First-principles data

At the LDA level, the (11-20) surface of MgHgS2 [R3m] (4.1 Å film) shows a VBM depth below vacuum of 6.29 eV. At the PBE+D3(BJ) level, a two-dimensional crystal of indium phosphide (InP) [P4/nmm, tetragonal] (1-layer-thick film) shows a cleavage energy E_cl of 0.83 J m⁻². At the MACE-MPA-0 (machine-learned potential) level, Ge incorporated on the Ga sublattice in ordered Ga0.5Al1.5O3 [R-3, rhombohedral] (1 of 4 replaced) shows an energy of substitution of 1.57 eV. According to MACE-MPA-0 (machine-learned potential), Re2AlB2 [Cmmm, orthorhombic] has an average volume per atom of 10.4 Å³/atom. According to PBEsol, M'-yttrium tantalate(0 1 0) [P2/c, monoclinic] (film 16.3 angstroms in thickness) has a VBM depth below vacuum of 7.63 eV. According to HSE06@PBE, wurtzite zinc selenide(10-10) [P63mc, hexagonal] (film 13.8 angstroms in thickness) has a VBM depth below vacuum of 6.31 eV. As measured, ZnSe (phase not stated) has an ionisation energy of 6.82 eV (photothreshold). At the MACE-MPA-0+D3(BJ) (machine-learned potential) level, In2Ga3AlSb5As [Cm, monoclinic] shows a longitudinal acoustic velocity (polycrystalline average) of 3.956 km/s, a v_t (polycrystal) of 2.097 km/s and an elastic Debye temperature θ_D of 225.6 K. According to PBE, a neutral missing N atom (next to 6 W) in TaW2N3 [P-6m2, hexagonal] (24-atom simulation cell) has an electronic density of states near the Fermi level (within about 0.4 eV) of 0.295 states/eV per atom. According to optB88-vdW, the (11-20) facet of titanium monosulfide (TiS) [P-6m2, hexagonal] (film 9.8 angstroms in thickness) has an electronic density of states near the Fermi level (within about 0.2 eV) of 0.721 states/eV per atom. At the PW91 level, the (001) surface of TaNb2C3 [I4/mmm] (6.7 Å film) shows an electronic density of states near the Fermi level (within about 0.2 eV) of 0.387 states/eV per atom. According to PET-OMAD-S+D3(BJ) (machine-learned potential), the (0 0 1) facet of cesium triiodide (CsI3) [Pnma, orthorhombic] (film 5.2 angstroms in thickness) has a surface energy σ of 0.23 J m⁻². According to PET-OMat-S (machine-learned potential), 1T-platinum ditelluride(10-10) (film 14.0 angstroms in thickness) has a surface energy σ of 0.56 J m⁻².